monoclinic ZrO₂ (P2₁/c), S-for-O substitution, charge +1, spin 1/2, on the O site with 3 Zr at a mean 2.09 Å, about C1 symmetry, nucleus: S with 2 O at 2.34 to 2.60 Å and 4 Zr at 2.45 to 2.94 Å, part of the defect and with the most spin
functional: HSE06
remark: this charge is never the stable one
quadrupole coupling eQVzz/h of ³³S: -32.1 MHz
field-gradient asymmetry η: 0.17
net spin on the atom (in its Voronoi cell): 0.549 electrons
net s spin on the atom (in its PAW sphere): 0.014 electrons
net p spin on the atom (in its PAW sphere): 0.361 electrons
net d spin on the atom (in its PAW sphere): 0.004 electrons

alpha-quartz SiO₂ (P3₂21), S-for-O substitution complexed with an As-for-Si substitution, charge 0, spin 1/2, about C1 symmetry, nucleus: S with 1 Si at 2.07 Å and 1 As at 2.34 Å, part of the defect and with the most spin
functional: PBEsol on HSE06 geometries
quadrupole coupling eQVzz/h of ³³S: 26.2 MHz
net spin on the atom (in its Voronoi cell): 0.414 electrons

ZnO, S-for-O substitution complexed with an Ag-for-Zn substitution, charge 0, spin 1/2, about C3v symmetry, nucleus: S with 3 Zn at 2.27 Å and 1 Ag at 2.32 Å, part of the defect, 2.32 Å from the atom with the most spin
functional: r2SCAN on HSE06 geometries
quadrupole coupling eQVzz/h of ³³S: -17.6 MHz
net spin on the atom (in its Voronoi cell): 0.297 electrons

m-HfO₂, Sn-for-Hf substitution complexed with a S-for-O substitution, charge -1, spin 1/2, on the O site with 3 Hf at a mean 2.08 Å, about C1 symmetry, nucleus: S with 1 Sn at 2.38 Å, 3 Hf at 2.39 to 3.06 Å and 1 O at 2.69 Å, part of the defect, 2.38 Å from the atom with the most spin
functional: HSE06
remark: this charge is never the stable one
quadrupole coupling eQVzz/h of ³³S: -8.25 MHz
field-gradient asymmetry η: 0.89
net spin on the atom (in its Voronoi cell): 0.151 electrons
net s spin on the atom (in its PAW sphere): 0.010 electrons
net p spin on the atom (in its PAW sphere): 0.091 electrons
net d spin on the atom (in its PAW sphere): 0.007 electrons

InP, P vacancy complexed with a S-for-P substitution, charge +1, spin 1/2, about C1 symmetry, nucleus: S with 3 In at 2.58 to 2.61 Å, part of the defect, 6.27 Å from the atom with the most spin
functional: DD-PBE0 on HSE06 geometries
remark: this charge is never the stable one
quadrupole coupling eQVzz/h of ³³S: 7.94 MHz
net spin on the atom (in its Voronoi cell): 0.020 electrons